First-principles data

Crystal	Case	Theory	Remark	Result
α-cristobalite SiO2(101) slab terminated by 4.9 single Si–OH groups per nm² of surface	etch step (*O)2(*S)SiF + HF(g) + HF(g) → (*O)2SiF2 + *SH + HF(g) (HF breaking the Si-S back bond, with a second HF as the proton's relay; S in place of one of the site's O neighbours), 1.63 nm² surface cell	RPBE//r²SCAN+rVV10	r2SCAN+rVV10 missed its lab check on barriers	E(TS) − E(adsorbed reactants) 1.61 eV; ΔE‡ measured from the separated reactants 0.95 eV; Ea,rev (from adsorbed products) 0.32 eV
dimer-reconstructed clean (100) surface of silicon, p(2×2) with buckled dimers	etch step SF6(g) → 3 F (each on 1 Si) + SF3 (on 1 Si) (SF6 breaking its S-F bond), 1.18 nm² surface cell	rev-vdW-DF2//r²SCAN+rVV10	not checked against measurements	forward activation barrier starting from the adsorbed reactant 0.22 eV; energy of the TS referenced to the separated reactants 0.00 eV; reverse reaction barrier 8.40 eV; largest cumulative energy rise between any state and a later one on the reaction pathway 0.22 eV